DFT results

We ran r2SCAN+rVV10 with HSE06 band edges on Ge on Sb's site in Al4Sb3As (space group P-43m) (an ordered alloy) (remark: spin-orbit coupling matters here, and is left out; may be too deep; only probably shallow; this method missed its lab check) and found that its acceptor ionization energy (-/0) is 0.11 eV and its (-/0) defect level below the bottom of the conduction band is 1.31 eV.

We ran r²SCAN on ZnO (space group P63mc) doped with 2.6×10²¹ cm⁻³ Mn (6.25% of the Zn sublattice) (periodically doped with neutral impurities, r2SCAN cell parameters from before doping, excluding SOC) (remark: not checked against measurements; the valence band edge is ill-defined) and found that its calculated mean energy of the second-lowest spin-majority Mn d level within the gap, measured from the valence-band maximum is 0.86 eV, its calculated bottom of the second-lowest majority-spin Mn d level in the gap (above the valence band edge) is 0.58 eV, its calculated top of the second-lowest majority-spin Mn d level in the gap (above the valence band edge) is 1.13 eV, its filling of the second-lowest in-gap Mn d level (majority spin) is 100 % and its share on Mn of the second-lowest majority-spin Mn d level in the gap is 68 %.

When the recoil ejection of Cl from the surface of single-layer MoS₂ loaded with 2.9 nm⁻² of added Cl (outward normal impulse on an outermost chlorine atom bound to 1 surface molybdenum atom, 1.40 nm² simulation cell at 0 K) is calculated with r2SCAN+rVV10 on r2SCAN geometries (remark: not checked against measurements), the neutral Cl removal energy at frozen geometry is 3.28 eV.

When the reaction O-Ti(OEt)3* + H → O-Ti(OEt)2* + EtOH (ligand's removal by a hydrogen atom; following O-H* + Ti(OEt)4 → O-Ti(OEt)3* + EtOH; the grafted Ti is bonded to one O of the surface) on α-cristobalite SiO₂(101) with a single-silanol density of 4.9 nm⁻² (1.63 nm² surface cell) is calculated with r2SCAN+rVV10, the ZPE(TS) − ZPE(adsorbed reactants) is 0.06 eV, the ΔZPE (separated reactants → transition state) is 0.11 eV, the ZPE correction to E_ads (before reaction) is 0.04 eV and the zero-point vibrational energy (ZPVE) correction to the energy of reaction, from separated reactants to separated products is 0.26 eV.

We ran r²SCAN on Pt migration by the interstitial mechanism in alpha-quartz GeO2 (space group P3121) (path: the lowest for long-range travel along one line, charge +2) (remark: a rival form or path lies close; not checked against measurements) and found that its migration barrier at a hydrostatic volumetric strain of -1.5% is 1.079 eV, its migration barrier at a hydrostatic volumetric strain of +1.5% is 0.999 eV, its Em at -2% biaxial (001) in-plane strain is 1.137 eV, its Em at +2% biaxial (001) in-plane strain is 0.941 eV, its diffusion barrier for the most favourable orientation under uniaxial [100] loading, strain -1% is 1.081 eV and its diffusion barrier for the most favourable orientation under uniaxial [100] loading, strain +1% is 1.033 eV.

We ran HSE06 on r2SCAN geometries on an H atom (of a hydroxyl; nearest O at 0.986 and 1.82 Å; its O has In at 2.17 Å (which has 6 O), In at 2.23 Å (5 O)) at interstitial H (charge -1; as a hydroxyl; nearest metals In at 2.7 Å, In at 2.7 Å, In at 2.7 Å, In at 2.8 Å and Ga at 3.1 Å) in amorphous In-Ga-Zn oxide (In:Ga:Zn = 3:1:1) (remark: such values missed their lab check, which had only other elements; a learned potential made the glass; metals trap two of the electrons, and in HSE06 such forms are almost never as stable as charge +1; includes a lasting rearrangement of the glass) and found that its NQCC C_Q for ²H is 0.230 MHz and its quadrupolar asymmetry is 0.09.

We ran r2SCAN on HSE06 geometries on a beryllium dopant on an aluminum site (Be_Al) in sapphire (Al₂O₃) (charge 0, spin 1/2, about C1 symmetry, nucleus: Al with 6 O at 1.86 to 2.00 Å, 2.0 Å from the atom with the most spin) and found that its ²⁷Al quadrupolar coupling constant is 3.47 MHz and its site spin magnetisation (Voronoi-cell integration) is -0.006 electrons.

We ran r²SCAN on BAs (F-43m) with Si on 1.56% of the As sites (5.7×10²⁰ cm⁻³) (periodic array of neutral dopants, at the undoped r2SCAN lattice, no spin-orbit coupling) (remark: not checked against measurements) and found that its number of mobile holes per impurity atom is 1.

When a Zn atom (neighbours O at 1.91, 2.02, 2.06, 2.17 and 2.30 Å; nearest metal In at 3.16 Å) in amorphous phase of In-Ga-Zn-O with 10:1:1 cation stoichiometry (defect-free quenched configuration #5) is calculated with HSE06 ΔSCF on r2SCAN geometries (remark: not checked against measurements; a learned potential made the glass), the Zn 2p BE shift vs. mean Zn BE of the defect-free film is -0.24 eV.

When the conversion of adsorbed Rh(acac)3 into adsorbed Rh(CH₃C(O)CHC(CH₂)O)(acac)2 plus adsorbed H on Rh(211) covered beforehand with 1.1 acac per nm² (1.78 nm² cell, acac: acetylacetonate) is calculated with harmonic transition-state theory on r2SCAN+rVV10//rev-vdW-DF2 (remark: the same calculation in rev-vdW-DF2 missed its lab check on clean surfaces' barriers; the barrier may be too high, as the path starts above the reactants' lowest state; any barrier to entering the layer is left out; the slab's lower magnetic state isn't used; may be too fast, as any rise to the separated fragments isn't counted), the decadic logarithm of the reactive sticking coefficient at 300 °C in the absence of blocking by the layer is 0.0.

When B diffusion along the (10-12)[1-210] symmetric tilt grain boundary in hcp Ru is calculated with r²SCAN (remark: this method missed its lab check), the Q along [1-210] (formation + migration) is 0.86 eV, the Q along [10-1-1] (formation + migration) is 2.50 eV, the activation energy in the easiest direction minus the bulk value is -0.89 eV and the activation enthalpy of s·δ·Dgb relative to volume diffusion, lowest-energy direction is -1.85 eV.

When a 4-atom Ag cluster on β-Si3N4(10-10) with 4.5 NH2 and 4.5 NH per nm² (unreacted with the surface) is calculated with r2SCAN+rVV10 (remark: this method missed its lab check), the energy change on going from the flat-lying to the heaped or upright form is 0.32 eV.

When the reaction Ga(SCH3)2* + F* → Ga vacancy + GaF(SCH3)2(g) at a top Ga atom (originally bonded to 5 F) on GaF₃(01-12), fivefold site (surface unit cell of 2.01 nm²) is calculated with ωB97M-V//r2SCAN+rVV10 (remark: not checked against measurements; a state may be metastable), the ΔE_des of the etch product is 4.45 eV.

We ran r2SCAN+rVV10 on the reaction Ti-O + H2S → Ti-SH + H-O of one molecule with one Ti-O bond in TiO₂ (amorphous) (one bond chosen for a low-lying TS, d(Ti–O) = 1.88 Å, ∠Ti–O–Ti = 94° and 131° from this bond, 6 O on the attacked Ti, 3 Ti on the leaving O) (remark: a learned potential made the glass; other bonds change too; includes a lasting rearrangement of the glass) and found that its zero-point contribution to the precursor-state energy (referenced to the gas-phase molecule and pristine glass) is 0.12 eV.

When the adsorbed Ta(CH₃)₂(NH)Cl₂ species on the N-terminated (10-11) facet of ε-phase TaN is calculated with rev-vdW-DF2 (remark: some starts fell apart, so it may be short-lived), the smallest bond length between Ta of the adsorbate and N of the surface is 2.10 angstrom, the nearest-neighbor distance from adsorbate Ta to surface Ta is 3.02 angstrom, the smallest bond length between Cl of the adsorbate and Ta of the surface is 2.47 angstrom, the smallest bond length between N of the adsorbate and Ta of the surface is 2.13 angstrom, the internal Ta-C bond length of the adsorbate is 2.20 angstrom and the max. Ta-Cl bond length (adsorbate) is 2.59 angstrom.

When an O atom (bonded to 2 In and 2 Zn; 3.29 Å from the defect) at an O vacancy (charge 0; the missing O was bonded to 3 Zn; nearest metals Zn at 1.5 Å, Zn at 1.7 Å, Zn at 1.7 Å, Zn at 2.9 Å and Zn at 3.2 Å) in amorphous ternary oxide containing indium and zinc in a mole ratio of 1 to 2 is calculated with HSE06 on r2SCAN geometries (remark: such values missed their lab check; a learned potential made the glass), the oxygen-17 quadrupolar coupling C_Q is -2.33 MHz.